tetragonal Zn4SbAsI2 [#121] was studied in r2SCAN+rVV10, where its E_f equals -0.3 eV/atom. Within r2SCAN+rVV10, the tetragonal PbBiTeI3 (110) surface [#115] is found to have a surface energy σ of 0.2 J/m^2. hexagonal Sr3Mg6Si5 [#176] was studied in r2SCAN, where its mean atomic volume equals 23 Å³ per atom. orthorhombic Au5CdSi [#63] was studied in r2SCAN, where its elastic shear modulus equals 17 GPa and its Young's modulus E equals 48 GPa. Within HSE06, with r2SCAN's spin-orbit correction, wurtzite CdSe [#186] (wavelength: 630, thickness: 500, diameter: 5, bias: 0, gap: HSE06, bands: semilocal) is found to have a computed band gap energy Eg of the photodiode material of 1.42 eV. the cubic Nb6IrAl (211) surface [#200] was studied in r2SCAN, where its surface energy σ equals 2.5 J/m^2. Within strained cells' stresses (r2SCAN+rVV10), orthorhombic Ga3Te2Se [#63] (temperature: 900, bands: hse06, carriers: electrons, doping: 19) is found to have a longitudinal modulus used as AMSET input of 50 GPa. Within r2SCAN, the (310) surface of PrOs4B4 [P42/n] is found to have a surface energy σ of 2.4 J/m^2. tetragonal Cs8Ta6O19 [#87] (temperature: 600) was studied in Boltzmann equation in r2SCAN, where its κl,avg (600 K, phonon BTE, r2SCAN) equals 0.41 W/(m·K), its lowest directional κL at 600 K (r2SCAN, phonon BTE) equals 0.39 W/(m·K), its r2SCAN Boltzmann-transport lattice thermal conductivity anisotropy (highest/lowest direction) at 600 K equals 1.09, its average phonon linewidth-to-frequency ratio at 600 K from the Boltzmann transport equation with r2SCAN equals 7.70 % and its ratio of coherence conductivity κc to total lattice thermal conductivity κL at 600 K (BTE with the r2SCAN functional) equals 62.00 %. Within HSE06, rhombohedral KGa5SnP6 [#160] is found to have a total magnetic moment per atom of 0.0 μB/atom. the rhombohedral LuZn2AuTe4 (11-20) surface [#160] was studied in r2SCAN+rVV10, where its surface energy σ equals 0.5 J/m^2. AlSi2P [R3m] (carriers: electrons) was studied in PBEsol, with HSE06's band energies, where its abs(S) at ne = 10¹⁸ cm⁻³ (same model) equals 440 μV/K, its electron density-of-states effective mass (HSE06) equals 1.14 m_e and its CB valley factor equals 5.9. the cubic Mg2PtHg (111) surface [#225] was studied in r2SCAN, where its electron work function equals 4.2 eV. Within r2SCAN, orthorhombic MgHf2N3 [#71] is found to have a mass density of 10.46 g cm⁻³, a decomposition energy (negative if stable) of 18 meV atom⁻¹, a cohesive energy Ec of 6.60 eV/atom and a D(EF) of 0.18 per eV per atom. Within PBEsol, orthorhombic Sc2Cu3Al5 [#36] is found to have a mean atomic volume of 16 Å³ per atom. tetragonal AgZn2BO4 [#121] was studied in HSE06, where its total magnetic moment per atom equals 0.0 μB/atom. Within MPB, on r2SCAN with the gap of HSE06, rhombohedral Ga2WN4 [#148] is found to have a minimum waveguide pitch (two guides, λ = 532 nm) of 655 nm. rhombohedral ordered SnTe0.25Se1.75 [#160] was studied in r2SCAN, where its total magnetic moment per atom equals 0.0 μB/atom. Within r2SCAN, Cu8Al2Si [C2/m] is found to have a ⟨ε2^inter⟩ (λ = 800–2500 nm) of 30.3, an average C_abs/V of a small sphere in water (λ = 700–1350 nm) of 3.3 μm² per μm³ and an average C_abs/V of a small sphere in water (λ = 400–700 nm) of 19.6 μm² per μm³. SrGdTiVO6 [P21] was studied in derived from displacements and Berry phases for the dielectric response (r2SCAN+U), where its mean polar phonon frequency equals 161 cm^-1. Ti2InC [P63/mmc] was studied in r2SCAN, where its mean atomic volume equals 15 Å³ per atom. Within r2SCAN+rVV10, cubic ordered InAs0.125P0.875 [#216] is found to have an incompressibility of 69 GPa. Within r2SCAN, orthorhombic KCuTe2Se2 [#19] is found to have a mass density of 4.79 g cm⁻³, a decomposition energy (negative if stable) of 34 meV atom⁻¹ and a cohesive energy Ec of 2.84 eV/atom. tetragonal BaCu2Ga2 [#139] was studied in r2SCAN, where its mean atomic volume equals 22 Å³ per atom.